Computed values

| Crystal | Symmetry | Functional | Atomic volume [Å^3/atom] |
|---|---|---|---|
| rhombohedral Mg₂Cd₃S₃Se₂ | R3m | MACE-MPA-0 (machine-learned potential) | 26.5 |
| trigonal CsKRb₂Te₂ | P3̄m1 | vdW-DF | 44.9 |
| half-Heusler TaRhSn | - | N12 | 19.1 |
| rhombohedral Li₂BaMg₂Ga₂ | R3̄m | PET-OMAD-S (machine-learned potential) | 23.6 |